According to transition-state theory on HSE06-D3(BJ)//r2SCAN+rVV10 (no better than guessing on published processes), the initial uptake of MoO2Cl2 after the inhibitor (dimethylamino)trimethylsilane (100 Pa; a layer with a one-molecule gap in each cell wherever it stays) on native tungsten oxide, modeled as amorphous WO$_{3}$ with 4.1 OH groups per nm², relative to amorphous HfO$_{2}$ with 6.7 OH groups per nm² (partial pressure of the precursor: 10 Pa) (remark: r2SCAN+rVV10 missed its lab check on sticking probabilities; first steps on ideal surfaces, not a film's selectivity; one patch of a glass that a learned potential made; this approach missed its lab check on selectivity; uptake on oxidised W may be too low) has a log₁₀(r(oxidised W)/r(HfO$_{2}$)), T = 250 °C of -11.8.